- MgF₂ (magnesium fluoride) [P4₂/mnm], rutile type, shear system (010)[001], other stress components held at zero: r2SCAN strain perpendicular to the slip plane at a shear strain of 21% 1.8 %, strain perpendicular to the slip plane at a shear strain of 24.5% 2.1 %, strain perpendicular to the slip plane at a shear strain of 28% 2.6 %, strain perpendicular to the slip plane at a shear strain of 31.5% 2.9 %, strain perpendicular to the slip plane at a shear strain of 35% 3.3 %, strain perpendicular to the slip plane at a shear strain of 37.1% 3.8 %
- the aqueous cleavage of the Si-Si bond of Si(OH)3-SiF3 (a cluster model of silicon) by F⁻, 3 further explicit waters, etchant at 1 mol/L, associative path: PBE0-D3(BJ)/SMD//B3LYP-D4 (remark: this method missed its lab check) relative free energy of the product complex (PC) at 25 °C, with the sum of the isolated reactants set to zero -74.3 kJ mol⁻¹
- MoP (molybdenum phosphide) [P6̄m2], indium diffusion via vacancies, on the P sublattice, in a pair with one P vacancy: r2SCAN (remark: this method missed its lab check) Q at fixed vacancy concentration 1.86 eV
- H-terminated Si(001)-(2×1), reaction GeH3SiH3(g) + H* → SiH3* + GeH4(g) (exchange with a surface group; the molecule's Si atom gives one of its own H atoms to the leaving group, and takes the surface's) at a surface Si atom, A_cell = 2.36 nm²: transition-state theory on HSE06-D3(BJ)//r²SCAN+rVV10 with a CCSD(T) cluster correction (remark: not checked against measurements; a lower path may exist) log10 of the reaction rate per free site (s⁻¹) from the gas phase at 1 Torr and 400 °C -11.0, log10 of the reaction rate per free site (s⁻¹) from the gas phase at 1 Torr and 600 °C -7.8, log10 of the reaction rate per free site (s⁻¹) from the gas phase at 1 Torr and 800 °C -5.8, log10 of the reaction rate per free site (s⁻¹) from the gas phase at 1 Torr and 1000 °C -4.4, log10 of the rate constant (s⁻¹) for reaction from the adsorbed state at 400 °C -3.6, log10 of the rate constant (s⁻¹) for reaction from the adsorbed state at 600 °C 0.3
- K/Nb co-doped perovskite BaTiO₃ (4 K_Ba + 4 Nb_Ti per 8 f.u.), a single unstressed quasirandom cell of Cc symmetry, pseudocubic lattice parameters a ≤ b ≤ c: PBEsol (remark: not checked against measurements) a-axis length 3.990 Å, length of lattice vector b 4.007 Å, unit-cell dimension c 4.007 Å, unit-cell volume per formula unit (V/Z) 64.05 Å3, average inter-octahedral bond angle at the shared anions 174.8 °, largest departure of a unit-cell angle from 90° 0.1 °
- GaN(101̄0) fully covered with Ga–NH₂ and N–H groups (one adsorbate per top-layer Ga or N), band of the rock of NH2 bonded to Ga (4 modes per cell) at the reacting site before the step N-H* + HfCl4 → N-HfCl3* + HCl, 1.0 nm² per periodic cell: PBEsol (remark: not checked against measurements) surface-normal component of the infrared intensity per cell 1.2 km/mol
- TaC (tantalum carbide) [Fm3̄m], antimony diffusion via vacancies, on the C sublattice, in a pair with one C vacancy: r2SCAN (remark: not checked against measurements; activation energies built on it missed their lab check) 3D migration barrier 3.95 eV, peak energy of the highest impurity–vacancy exchange step, measured from the most strongly bound impurity–vacancy pair 3.73 eV
- Ta4N3 [I4/mmm], Ag on N's site, vacancy-ordered rock-salt structure, the lowest of the inequivalent sites: r2SCAN (remark: not checked against measurements; the ideal crystal is unstable in this method) dissolution energy of Ag with bulk Ag and N₂ as reference states 8.84 eV
- the reactant complex of the gas-phase ligand exchange Cu(dmap)2 + AlCl3 → Cu(dmap)Cl + Al(dmap)Cl2, doublet; dmap: 1-dimethylamino-2-propoxide: ωB97X-D3(BJ) Al-O bond distance (bond that forms during the reaction) 1.79 Å, Mayer bond order of the Al–O bond formed in the reaction 0.75
- amorphous indium gallium oxide with an atomic In:Ga ratio of 1:2, O atom (bonded to 1 In and 2 Ga at 1.87 to 2.05 Å), defect-free, melt-quenched sample 7: r2SCAN (remark: such values missed their lab check; a learned potential made the glass) ¹⁷O quadrupolar coupling constant C_Q 4.78 MHz, EFG asymmetry parameter η 0.55
- a Si vacancy near the interface of HfO2/SiO2 on Si(001), 4.4 Å into the Si from interface 1, the upper (001) face of Si against SiO2, at a site bonded to 4 Si: HSE06 (remark: one site in one model; a nearby site is lower; a lower state of another sort isn't counted; the defect moves or rebonds away from this site; this method missed its lab check) E_t − E_v (-1/-2), Si 0.97 eV, (-1/-2) charge transition level below the CBM of Si 0.16 eV, thermodynamic transition level ε(-1/-2) relative to the valence band maximum of amorphous SiO₂ 4.93 eV, trap level (-1/-2) below E_C of a-SiO₂ 2.54 eV, thermodynamic transition level ε(-1/-2) relative to the valence band maximum of amorphous HfO₂ 4.17 eV, trap level (-1/-2) below E_C of a-HfO₂ 1.38 eV
- gaseous V(iPr)Cl3, name: trichloro(isopropyl)vanadium: G0W0@ωB97X-D3(BJ)//ωB97X-D3(BJ) (remark: not checked against measurements) binding energy of occupied level 1, counted from the highest, with levels of like energy grouped 9.2 eV, binding energy of occupied level 2, counted from the highest, with levels of like energy grouped 10.1 eV, binding energy of occupied level 3, counted from the highest, with levels of like energy grouped 10.2 eV, binding energy of occupied level 4, counted from the highest, with levels of like energy grouped 11.4 eV, binding energy of occupied level 5, counted from the highest, with levels of like energy grouped 11.9 eV, binding energy of occupied level 6, counted from the highest, with levels of like energy grouped 11.9 eV